Computed values

We ran r2SCAN+rVV10 on adsorbed B2H6 on Si(111):CH3 with every surface Si site bearing one CH3 (coverage 0.87 × 10¹⁴ cm⁻², molecular state) (remark: not checked against measurements) and found that its electronic adsorption energy ΔE_ads, exothermic negative is -0.19 eV. When cyclo[CH2CH2CH2CH2CHCH]/tetragonal MoSi2(112) (Si-terminated) is calculated with RPBE//rev-vdW-DF2 (remark: the same calculation in rev-vdW-DF2 missed its lab check), the adsorbate binding energy (negative = attractive) is -0.27 eV and the formation energy relative to CH4(g) and H2(g) is 5.76 eV. We ran ωB97M-V//r2SCAN+rVV10 on aniline adsorbed on β-Si3N4(0001) with 6.0 F and 6.0 NH per nm² (coverage 0.67 × 10¹⁴ cm⁻², molecular state) (remark: not checked against measurements) and found that its electronic adsorption energy ΔE_ads, exothermic negative is -0.69 eV. When RuCp2 adsorbed on aminated monoclinic HfO2(001), with 3.8 bridging NH2 and 3.8 bridging OH per nm² (coverage 0.95 per nm², intact) is calculated with ωB97M-V//r2SCAN+rVV10 (remark: not checked against measurements; the surface is metastable, as it has a lower form), the electronic adsorption energy ΔE_ads, exothermic negative is -0.78 eV. We ran vdW-DF2 on TiI4(ads) on clean Cu(111) (coverage 1.14 × 10¹⁴ cm⁻², molecular state) (remark: the same calculation in r2SCAN+rVV10 missed its lab check) and found that its electronic adsorption energy ΔE_ads, exothermic negative is -0.75 eV. When Zr(NEtMe)4 adsorbed on fluorinated α-Al2O3(0001), with 15.3 bridging F per nm² (coverage 0.73 × 10¹⁴ cm⁻², molecular state) is calculated with rev-vdW-DF2//r2SCAN+rVV10 (remark: not checked against measurements), the electronic adsorption energy ΔE_ads, exothermic negative is -0.61 eV. When AlMe3 adsorbed on a free monolayer of MoS2, with one top S in 16 missing (coverage 0.72 × 10¹⁴ cm⁻², molecular state) is calculated with r2SCAN+rVV10 in VASP (remark: not checked against measurements; counts from the monomer, though the vapour can be largely dimers), the electronic adsorption energy ΔE_ads, exothermic negative is -0.66 eV. When BuSH adsorbed on dried amorphous SiO2, with strained, exposed Si and 1.4 free OH per nm² (coverage 0.69 × 10¹⁴ cm⁻², molecular state) is calculated with rev-vdW-DF2//r2SCAN+rVV10 (remark: the same calculation in r2SCAN+rVV10 missed its lab check; one small patch, and a learned potential made the glass; the surface is metastable, as it has a lower form), the electronic adsorption energy ΔE_ads, exothermic negative is -1.13 eV. We ran optB88-vdW//rev-vdW-DF2 on atomic F adsorbed on Ru(0001) (remark: the same calculation in rev-vdW-DF2 missed its lab check) and found that its adsorbate binding energy (negative = attractive) is -4.25 eV and its formation energy relative to HF(g) and H2(g) is -0.46 eV. We ran rev-vdW-DF2 on SiMe2(NMe2)2 adsorbed on bare Ti(0001) (coverage 0.84 per nm², intact) (remark: the same calculation in r2SCAN+rVV10 missed its lab check; the program warned about an electronic state; at best metastable, as a reacted form is lower in r2SCAN+rVV10) and found that its electronic adsorption energy ΔE_ads, exothermic negative is -1.61 eV. We ran rev-vdW-DF2//r2SCAN+rVV10 on SiH3(NMe2) adsorbed on hydroxylated hexagonal La2O3(0001), with 10.0 OH per nm² (coverage 0.83 per nm², intact) (remark: not checked against measurements; one of several forms of this termination; the surface is metastable, as it has a lower form) and found that its electronic adsorption energy ΔE_ads, exothermic negative is -0.76 eV. When the ring species cyclo[C(CH3)(SiCl3)CHCHCHCH] adsorbed on Si-terminated PtSi(011), axes ordered b < a < c is calculated with optB88-vdW//rev-vdW-DF2 (remark: the same calculation in rev-vdW-DF2 missed its lab check), the adsorbate binding energy (negative = attractive) is -1.82 eV and the formation energy (gas-phase reference states: CH4, SiH4, HCl, H2) is 2.08 eV. When MoCp(CO)2(NO) adsorbed on Mo(321) precovered with 1.8 (Cp) per nm² (periodic surface cell of 1.67 square nanometres) is calculated with rev-vdW-DF2 (remark: this method missed its lab check on clean surfaces; an adsorbed state may be short-lived), the adsorbate binding energy (negative = attractive) is -5.62 eV. When BF3 adsorbed on bare Ir(111) (coverage 0.98 per nm², intact) is calculated with vdW-DF2 (remark: the same calculation in r2SCAN+rVV10 missed its lab check), the electronic adsorption energy ΔE_ads, exothermic negative is -0.21 eV. We ran r2SCAN+rVV10//rev-vdW-DF2 on Ni(CO)4 on Al/Ni-terminated NiAl(110) with 12.8 preadsorbed Al atoms/nm² (periodic surface cell of 0.94 square nanometres) (remark: the same calculation in rev-vdW-DF2 missed its lab check on clean surfaces; the surface itself rearranges; an adsorbed state may be short-lived) and found that its adsorbate binding energy (negative = attractive) is -0.77 eV. When SiO on Si-terminated NiSi2(111) is calculated with rev-vdW-DF2 (remark: this method missed its lab check), the adsorbate binding energy (negative = attractive) is -2.57 eV and the formation energy relative to H2O(g), SiH4(g) and H2(g) is -1.26 eV. When Hacac adsorbed on Al/Rh-terminated RhAl(110) (Hacac: acetylacetone (enol)) is calculated with r2SCAN+rVV10//rev-vdW-DF2 (remark: the same calculation in rev-vdW-DF2 missed its lab check), the adsorbate binding energy (negative = attractive) is -1.42 eV and the formation energy relative to CH4(g), H2O(g) and H2(g) is 4.60 eV. When CoAl(110) slab with Al/Co termination carrying adsorbed Al(N(CH3)2)F2 is calculated with RPBE//rev-vdW-DF2 (remark: the same calculation in rev-vdW-DF2 missed its lab check), the adsorbate binding energy (negative = attractive) is -1.11 eV and the reaction energy of formation from solid aluminum and the gases CH4, NH3, HF and H2 is -1.50 eV. When H2 adsorbed on bare Co(0001) (coverage 1.19 per nm², intact) is calculated with r2SCAN+rVV10 (remark: this method missed its lab check; partly dissociated, with a bond stretched by over 18%; at best metastable, as a reacted form is lower in r2SCAN+rVV10), the electronic adsorption energy ΔE_ads, exothermic negative is -0.33 eV. When AlMe3 adsorbed on fluorinated bixbyite Y2O3(111), with 9.3 F per nm² (coverage 0.52 per nm², intact) is calculated with ωB97M-V//r2SCAN+rVV10 (remark: not checked against measurements; one of several forms of this termination; counts from the monomer, though the vapour can be largely dimers), the electronic adsorption energy ΔE_ads, exothermic negative is -2.20 eV. We ran r2SCAN+rVV10//rev-vdW-DF2 on SiF3I on Si-terminated Mo3Si(110) (remark: the same calculation in rev-vdW-DF2 missed its lab check) and found that its adsorbate binding energy (negative = attractive) is -0.53 eV and its formation energy (gas-phase reference states: HF, SiH4, HI, H2) is -5.26 eV. We ran ωB97M-V//r2SCAN+rVV10 on HF adsorbed on bare zinc-blende ZnS(110) (coverage 0.82 × 10¹⁴ cm⁻², molecular state) (remark: the same calculation in r2SCAN+rVV10 missed its lab check) and found that its electronic adsorption energy ΔE_ads, exothermic negative is -0.58 eV. When the AlH(CH3)F adsorbate on the Al/Ir-terminated IrAl(110) facet is calculated with r2SCAN+rVV10//rev-vdW-DF2 (remark: the same calculation in rev-vdW-DF2 missed its lab check; a bond is so stretched that an adsorbate may be little more than its pieces), the adsorbate binding energy (negative = attractive) is -3.62 eV and the E_form using solid Al and CH4, HF and H2 gases as references is -3.79 eV. We ran rev-vdW-DF2 on RuF3 adsorbed on C-precovered (7.4 nm⁻²) Al-terminated RuAl(100) (periodic surface cell of 1.07 square nanometres) (remark: this method missed its lab check on clean surfaces; the surface itself rearranges; the layer rearranges into a lower form than its reference; the layer has a lower arrangement that the search missed; the search may have missed a lower arrangement of the layer) and found that its adsorbate binding energy (negative = attractive) is -6.73 eV.